Within r2SCAN, silicon (space group Fd-3m) substitutionally doped with bismuth to 9.2×10²⁰ atoms/cm³ (1.85 atomic percent) (periodically repeated neutral dopants, lattice constants fixed at the undoped r2SCAN values, no SOC) (remark: not checked against measurements) is found to have an energy shift of the top of the valence band on doping, with the cores of the host atoms lined up of -0.022 eV, an unfolded weight at the valence band edge E_v of 98 %, a Bi-projected weight of the valence-band edge of 4.7 %, a ΔE_CBM (doped minus undoped, host cores aligned) of -0.083 eV, an unfolded weight at the conduction band edge E_c of 94 % and a Bi-projected weight of the conduction-band edge of 4.9 %. Within r2SCAN, Zr-doped SnO2 (P42/mnm, 3.12% of Sn sites substituted, 8.6×10²⁰ cm⁻³) (periodically repeated neutral dopants, lattice constants fixed at the undoped r2SCAN values, no SOC) (remark: not checked against measurements) is found to have an energy shift of the top of the valence band on doping, with the cores of the host atoms lined up of -0.003 eV, an unfolded weight at the valence band edge E_v of 100 %, a Zr-projected weight of the valence-band edge of 0.0 %, a ΔE_CBM (doped minus undoped, host cores aligned) of 0.137 eV, an unfolded weight at the conduction band edge E_c of 95 % and a Zr-projected weight of the conduction-band edge of 0.4 %. ZnO (P63mc) at a doping level of 1.2×10²¹ cm⁻³ (2.78% substitution of Zn by Sr) (periodically repeated neutral dopants, lattice constants fixed at the undoped r2SCAN values, no SOC) was studied in TASK on r2SCAN geometries (remark: not checked against measurements), where its energy shift of the top of the valence band on doping, with the cores of the host atoms lined up equals 0.020 eV, its unfolded weight at the valence band edge E_v equals 93 %, its Sr-projected weight of the valence-band edge equals 0.2 %, its ΔE_CBM (doped minus undoped, host cores aligned) equals 0.094 eV, its unfolded weight at the conduction band edge E_c equals 95 % and its Sr-projected weight of the conduction-band edge equals 0.6 %. Within r2SCAN, Bi-substituted SiGe (F-43m, 3.12% Bi occupancy on the Si site, 7.3×10²⁰ cm⁻³) (chemically ordered alloy, periodic neutral impurities, r2SCAN lattice of the undoped host, spin-orbit coupling neglected) (remark: not checked against measurements) is found to have an energy shift of the top of the valence band on doping, with the cores of the host atoms lined up of -0.026 eV, an unfolded weight at the valence band edge E_v of 98 %, a Bi-projected weight of the valence-band edge of 2.9 %, a ΔE_CBM (doped minus undoped, host cores aligned) of -0.077 eV, an unfolded weight at the conduction band edge E_c of 87 % and a Bi-projected weight of the conduction-band edge of 5.2 %. heavily N-doped Si3Ge (P-4m2) with 2.08% substitution on the Si sublattice (7.5×10²⁰ cm⁻³) (ordered alloy, periodic array of neutral dopants, site beside 4 Si, at the undoped r2SCAN lattice, site symmetry m, no spin-orbit coupling) was studied in HSE06 on r2SCAN geometries (remark: not checked against measurements), where its energy shift of the top of the valence band on doping, with the cores of the host atoms lined up equals -0.035 eV, its unfolded weight at the valence band edge E_v equals 88 %, its N-projected weight of the valence-band edge equals 1.9 %, its VBM exchange splitting ΔE_ex (minority − majority) equals -0.032 eV, its ΔE_CBM (doped minus undoped, host cores aligned) equals 0.023 eV and its unfolded weight at the conduction band edge E_c equals 96 %. Within HSE06 on r2SCAN geometries, Cd-substituted InAs (F-43m, 3.7% Cd occupancy on the In site, 6.6×10²⁰ cm⁻³) (ordered neutral dopants, r2SCAN+rVV10 lattice parameters of the pristine host, spin-orbit coupling neglected) (remark: not checked against measurements) is found to have an energy shift of the top of the valence band on doping, with the cores of the host atoms lined up of 0.107 eV, an unfolded weight at the valence band edge E_v of 96 %, a Cd-projected weight of the valence-band edge of 2.4 %, a ΔE_CBM (doped minus undoped, host cores aligned) of 0.074 eV, an unfolded weight at the conduction band edge E_c of 99 % and a Cd-projected weight of the conduction-band edge of 1.1 %. Hf-doped β-Ga2O3 (C2/m, 1.67% of Ga sites substituted, 6.3×10²⁰ cm⁻³) (periodic supercell, dopant charge state q = 0, site next to 6 O, undoped r2SCAN cell parameters, SOC not included) was studied in r2SCAN (remark: not checked against measurements), where its energy shift of the top of the valence band on doping, with the cores of the host atoms lined up equals -0.026 eV, its unfolded weight at the valence band edge E_v equals 97 %, its Hf-projected weight of the valence-band edge equals 0.0 %, its ΔE_CBM (doped minus undoped, host cores aligned) equals 0.017 eV, its unfolded weight at the conduction band edge E_c equals 99 % and its Hf-projected weight of the conduction-band edge equals 0.5 %. Within HSE06 on r2SCAN geometries, 3C-SiC (F-43m) with Bi on 3.7% of the Si sites (1.8×10²¹ cm⁻³) (periodic array of neutral dopants, at the undoped r2SCAN lattice, no spin-orbit coupling) (remark: not checked against measurements) is found to have an energy shift of the top of the valence band on doping, with the cores of the host atoms lined up of -0.047 eV, an unfolded weight at the valence band edge E_v of 94 %, a Bi-projected weight of the valence-band edge of 3.2 %, a ΔE_CBM (doped minus undoped, host cores aligned) of -0.116 eV, an unfolded weight at the conduction band edge E_c of 97 % and a Bi-projected weight of the conduction-band edge of 6.1 %.